First-principles data

Task: estimate the r2SCAN result for the MgZnO2(100) surface (P4/nmm, No. 129) (9.0 Å thick film).
Answer: specific surface energy 2.1 J/m²

Task: estimate the r2SCAN result for the (11-20) surface of Mg4Pd3Au (R-3m) (11.2 Å film).
Answer: specific surface energy 1.1 J/m²

Task: estimate the EAM (force field) result for the FePdNi4(100) surface (C2/m, No. 12) (11.3 Å thick film).
Answer: specific surface energy 1.9 J/m²

Q: What does OFR2 give for the LaTiO3(001) surface (C2/m, No. 12) (11.7 Å thick film) (remark: doubtful: it includes the strain energy of another functional's geometry)?
A: The specific surface energy is 1.5 J/m².

Q: What does HSE06 give for the Cd5S2Se3(100) surface (Imm2, No. 44) (6.3 Å thick film)?
A: The specific surface energy is 0.4 J/m².

Q: What does HISS+SOC give for the MgTe2(010) surface (Pnnm, No. 58) (17.6 Å thick film) (remark: doubtful: it includes the strain energy of another functional's geometry)?
A: The specific surface energy is 0.3 J/m².

Q: What does r2SCAN give for the ScZrRu2(110) surface (Fm-3m, No. 225) (6.8 Å thick film)?
A: The specific surface energy is 2.4 J/m².

Q: What does r2SCAN give for the Co5Pd(10-10) surface (P-3m1, No. 164) (4.4 Å thick film)?
A: The specific surface energy is 2.2 J/m².